DFT results

the reaction Ti(CH3)(Cp)* → Ti(CH3)* + (Cp)* on Si-terminated C54-TiSi2(111) was studied in r2SCAN+rVV10//rev-vdW-DF2 (remark: this method puts whole depositions too far uphill; the surface itself rearranges), where its energy change of the surface reaction, each species adsorbed on its own equals 0.71 eV.

an M-phase (P21/c) HfO2 (-101) film with 8 layers of metal ions and vacuum on both sides (3 H2O adsorbed on each surface per 35 Å² cell) was studied in r2SCAN+rVV10 (remark: this method missed its lab check), where its surface energy per unit area (mean of both faces, relative to the crystal and free H2O at 0 K) equals -0.26 J m⁻² and its ΔE_ads per H2O vs. the bare slab (exothermic if negative) equals -1.521 eV.

Within PBEsol + a wind-force scattering model, the jump of one host Al atom into a neighboring Al vacancy in Al2Ti (Cmmm, no. 65) (Al start site 2b, end site 2d, hop distance 2.8 Å, Δr = (0.5, 0, 0.5) in crystal coordinates, lattice constants a < b) (remark: the same calculation in r2SCAN missed its lab check; the scattering model may not suit this case; its sign is often wrong in transition metals) is found to have a wind effective charge–resistivity product K for current along the hop direction (negative if the atom is pushed with the electrons) of -100 μΩ-cm.

sp²-bonded a-BN with one extra Cu atom (q = +1, mean over supercells) was studied in PBEsol on r2SCAN geometries (remark: not checked against measurements; the glass is a bond-switching model; the guest binds to a flaw of the glass in some cells; may be too low, as a lower state was found), where its activation barrier for moving 10 Å from the ground-state site equals 1.86 eV.

Within r2SCAN+rVV10, Ru(EtCp)2 adsorbed on a free monolayer of MoS2 (coverage 0.72 per nm², intact) is found to have an adsorption-induced deformation energy of the surface of 0.00 eV, an E(adsorbate in adsorbed geometry) − E(relaxed free adsorbate) of 0.00 eV, an E_int between the deformed adsorbate and surface of -0.70 eV and an Ec^nl contribution to E_ads of -0.58 eV.

substitutional C at the Sc site 4.9 Å below the Al/Sc-terminated Al3Sc(111) surface (carbon relaxes away from the ideal site) was studied in rev-vdW-DF2, where its Δz of C from the topmost clean-surface atoms (positive outward) equals -3.77 Å, its off-site displacement of C equals 2.00 Å, its shortest d(C–Al) equals 2.01 Å, its shortest d(C–Sc) equals 2.19 Å, its net charge on carbon (Bader partitioning) equals -2.88 e and its maximum host-atom displacement equals 0.11 Å.

Cu_3 cluster on TiN(111) with F at 100% of the next-layer N sites (minimum-energy configuration found, non-reacted with the surface) was studied in PBEsol (remark: the same calculation in r2SCAN+rVV10 missed its lab check; a cluster changed between flat and heaped in this method; an idealized termination), where its −E_form per atom of the adsorbed cluster, relative to isolated adatoms (positive = stable) equals 1.55 eV, its dissociation energy for loss of one atom as an isolated adatom equals 2.04 eV, its energy per atom relative to the bulk metal equals 2.46 eV and its cluster binding energy per atom with respect to atoms in vacuum (> 0 if bound) equals 1.62 eV.

Within transition-state theory on PBE0-D3(BJ), the gas-phase reaction OsCp2 + H2O → OsCp(OH) + CpH (remark: not checked against measurements; the saddle lies below the separated products; the barrier from the reactants' complex may be much higher) is found to have a log10(k_obs/s⁻¹) under pseudo-first-order conditions, 100 Pa co-reactant, 200 °C of -19.7, a log10(k_obs/s⁻¹) under pseudo-first-order conditions, 100 Pa co-reactant, 300 °C of -15.7 and a log10(k_obs/s⁻¹) under pseudo-first-order conditions, 100 Pa co-reactant, 400 °C of -12.8.

A Ga atom (neighbours O at 1.81, 1.83, 1.87 and 1.90 Å; nearest metal Zn at 3.05 Å; 4.19 Å from the defect) at an O vacancy (charge +1; the missing O was bonded to 2 Ga and 1 Zn; nearest metals Ga at 1.6 Å, Zn at 2.6 Å, Ga at 2.7 Å, Ga at 3.1 Å and Zn at 3.2 Å) in gallium zinc oxide (amorphous, 1 Ga per 1 Zn) was studied in LAK on r2SCAN geometries (remark: not checked against measurements; a learned potential made the glass; the isotropic part lacks core polarization; this form is never the stable one in HSE06), where its Ga-69 isotropic HFCC equals 91.0 MHz, its principal value of A(⁶⁹Ga) with the smallest magnitude equals 86.0 MHz, its principal ⁶⁹Ga HFCC (middle in magnitude) equals 87.0 MHz and its principal value of A(⁶⁹Ga) with the largest magnitude equals 101 MHz.

the gas-phase dissociative ionization e⁻ + SnHMe3 → SnHMe2 + CH3⁺ + 2 e⁻ was studied in CCSD(T)//ωB97X-D3(BJ) (remark: not checked against measurements), where its thermochemical onset at 0 K equals 12.79 eV.

Within r2SCAN+rVV10, wurtzite-type ZnO (+1% biaxial strain in the (0001) plane of the film) is found to have a volume/cation of 23.63 Å3, a unit-cell c/a ratio of 1.578, an average internal cell parameter u, in units of c of 0.3851 and an average biaxial film stress σf (compressive negative) of 2.2 GPa.

Within PBE0-D3(BJ)//ωB97X-D3(BJ), gaseous SiFBr2I (name: dibromofluoroiodosilane) (remark: not checked against measurements) is found to have an adiabatic electron affinity of 1.42 eV and an anion VDE of 2.83 eV.